Calculated properties

an isolated pair of neutral As and Sn atoms, lowest electronic state found, classical scattering by the repulsive part of the potential, by centre-of-mass energy | scalar-relativistic MP2 (remark: not checked against measurements) | momentum transfer cross-section σ$_{mt}$ at a collision energy of 100 eV: 4.62 Å² | momentum transfer cross-section σ$_{mt}$ at a collision energy of 300 eV: 2.98 Å²